First-principles data

Compound  Symmetry  System  Functional  Electron affinity [eV]  expt.
magnesium metasilicate (MgSiO3)  No. 12  (001) surface, 5.6 Å film  GGA-PBE  3.6  -
theta-aluminium oxide  -  (100) surface, 5.8 Å film  PBE+D3  2.7  Al2O3 (phase not stated): electron affinity = 1.92 eV
Zn5S2Se2Te  No. 119  (100) surface, 6.1 Å film  GGA-PBE  3.7  -
cubic CsO4Cl  -  (001) surface, 8.1 Å film  GGA-PBE  1.7  -